Crystal  Symmetry  Case  Method  Remark  Result
VAlO3  P21/m, no. 11  (100)-oriented surface, 9.8 Å film  vdW-DF2  not the ground state  net magnetic moment μ 0.40 Bohr magnetons per atom
MgRuSi4  Fmmm, no. 69  neutral magnesium vacancy (V_Mg), 24-atom cell  HSE06  -  electronic density of states near the Fermi level (within about 0.4 eV) 0.182 states/eV per atom
NbIr8  I4/mmm, no. 139  neutral niobium antisite on the iridium site (Nb_Ir) (next to 11 Ir and 1 Nb), 27-atom cell, Nb-rich  rVV10  doubtful: it includes the strain energy of another functional's geometry  ΔE_f -0.90 eV
Y2Cr2C3  C2/m  P substituting for C (3-fold site), 1 in 12  r²SCAN  -  a-axis lattice constant 10.38 Å; cell length b 3.444 Å; cell parameter along the c axis 5.631 Å; average distance from the impurity site to the 3 nearest atoms 2.213 Å; relative change in volume per atom 3.314 %
In2HfO5  -  slab cut parallel to the (001) plane, about 11 Å thick (on the ordered crystal's own axes), with Sc for the outermost In  HSE06  -  theoretical energy band gap 4.46 eV
GeSi7C7Sn  Cm, no. 8  neutral tin antisite on the silicon site (Sn_Si) (site 2 of 7), 48-atom cell  MS2  -  electronic density of states near the Fermi level (within about 0.4 eV) 0.073 states/eV per atom
Sc3PtNi2  P4/mmm, no. 123  zirconium-on-scandium substitution (Zr_Sc) (8-fold site), 1 in 12  r²SCAN  -  electronic density of states near the Fermi level (within about 0.4 eV) 0.644 states/eV per atom
La2Ru2Al  Immm, no. 71  -  PBEsol  -  E_f -0.34 eV/atom
Rb2NiCl5  I4mm, no. 107  -  PBEsol+SOC  -  highest spin magnetic moment among all atomic sites 0.651 μB; maximum on-site orbital magnetic moment (absolute value) 0.091 μB
γ-InSe  R3m  sheet, 2 layers  r²SCAN+D3(BJ)  -  hole conductivity effective mass (directional harmonic mean) 3.027 m_0
La2RuNi3  R-3m, no. 166  calcium-on-lanthanum substitution (Ca_La), 1 in 8  HSE06  -  electronic density of states near the Fermi level (within about 0.4 eV) 0.527 states/eV per atom
Pt2SeS  P4/mmm  -  WC  doubtful: it includes the strain energy of another functional's geometry  energy relative to the composition-weighted average of PtS and PtSe in their Fm-3m forms 35.21 meV per atom
AuTlBr4  C2/m, no. 12  free-standing 2D crystal, 4 layers  rVV10  -  energy of cleavage 0.30 J/m^2
LiCeCu2P2  P-3m1, no. 164  (11-20)-oriented surface, 5.9 Å film  PBEsol+SOC  -  work function 3.65 eV
W3VS4Se4  P3m1, no. 156  neutral selenium antisite on the sulfur site (Se_S) (site 3 of 4), 36-atom cell  r²SCAN+D3(BJ)-ATM  -  electronic density of states near the Fermi level (within about 0.4 eV) 0.105 states/eV per atom; spin polarization near the Fermi level -40.61 %; total spin magnetic moment of the cell 2.845 μB; highest spin magnetic moment among all atomic sites 0.969 μB
scheelite strontium tungstate  -  (101)-oriented surface, 4.9 Å film  HLE16  -  theoretical minimum direct band gap 5.000 eV
BaInSb  Pnma, no. 62  bismuth-on-antimony substitution (Bi_Sb), 1 in 8  r²SCAN+D3(BJ)-ATM+SOC  doubtful: it includes the strain energy of another functional's geometry  ΔE_sub 0.34 eV
ordered Mg0.5Zn0.25Cd0.25S0.75Se0.25  P4/mmm, no. 123  -  AM05  -  electronic density of states near the Fermi level (within about 0.4 eV) 0.094 states/eV per atom; G_VRH 46.12 GPa; Young's modulus (Voigt–Reuss–Hill average) 115.0 GPa; single-crystal elastic constant C11 145.1 GPa; single-crystal elastic constant C12 39.72 GPa; single-crystal elastic constant C13 40.07 GPa
Sc5Co4Cu  P4/mmm, no. 123  (110)-oriented surface, 8.7 Å film  HISS  -  electronic density of states near the Fermi level (within about 0.2 eV) 0.474 states/eV per atom
Ba2SrCa  F-43m  -  OFR2  -  electronic density of states near the Fermi level (within about 0.2 eV) 1.485 states/eV per atom
Sb2S2Te  R3m, no. 160  free-standing 2D crystal, 2 layers  vdW-DF3-opt2  -  energy of cleavage 0.44 J/m^2
Ir2PtNiAl4  P4mm, no. 99  -  r²SCAN  -  electronic density of states near the Fermi level (within about 0.2 eV) 0.243 states/eV per atom
Ca2MnRe3O16  Cm, no. 8  -  rVV10  doubtful  hole conductivity effective mass (directional harmonic mean) 4.268 m_0
Ba2PdAu6Si  R-3m, no. 166  -  SevenNet-l3i5 (machine-learned potential)  -  lowest optical phonon frequency at Γ (imaginary shown as negative) 19.91 1/cm
K2NiF4-type barium orthostannate  -  lithium-on-tin substitution (Li_Sn), 1 in 5  PBEsol  -  ΔE_sub 5.47 eV
Ni4Cu2Ag2In3Sn  Imm2, no. 44  -  SG4  -  theoretical energy band gap 0.00 eV
ScHf2Zn9  C2/m, no. 12  -  r²SCAN  -  volume 15.8 A^3/atom
Nb6Mo5Ru  Immm, no. 71  (001)-oriented surface, 6.8 Å film  PBEsol  -  surface energy σ 3.09 J/m^2
Ba2CrO3F  P4/nmm, no. 129  (100)-oriented surface, 3.9 Å film  HSE06  -  mean nearest-neighbour distance 2.174 Å; vertical distance between the film's topmost and bottommost nuclei 2.066 Å; shortest interatomic distance 1.825 Å
La2AsSe  I41/amd, no. 141  (001)-oriented surface, 6.1 Å film  rev-vdW-DF2  -  electronic density of states near the Fermi level (within about 0.2 eV) 0.410 states/eV per atom
Y2IrSi  C2, no. 5  gold-on-iridium substitution (Au_Ir), 1 in 7  mBEEF  -  electronic density of states near the Fermi level (within about 0.4 eV) 0.705 states/eV per atom
HfAuIn  P-6m2, no. 187  silver-on-gold substitution (Ag_Au), 1 in 12  r²SCAN+rVV10  doubtful  electronic density of states near the Fermi level (within about 0.4 eV) 0.438 states/eV per atom